Computed values

1. triclinic PbIn₁₅O₂₄ [P1̄]: HSE06 magnetic moment per atom 0.00 Bohr magnetons per atom
2. orthorhombic Cr₂Zr₂SiO₁₂ [Pbcn]: BEEF-vdW magnetic moment per atom 0.00 Bohr magnetons per atom